First-principles data

HfO2 (space group Pca21), defect pair of Sr replacing Hf and Sr replacing Hf (Sr(Hf)–Sr(Hf)), ground-state structure at each charge state q / DD-r2SCAN (remark: the supercell may bias an open shell's anisotropy; not checked against measurements) / formation energy sensitivity to equibiaxial tensile strain in the (001) plane for the defect with charge 0, ∂E_form/∂ε -462 meV/% / dE_f/dε (uniaxial stress ∥ [100], tensile ε > 0, q = 0) -95 meV/%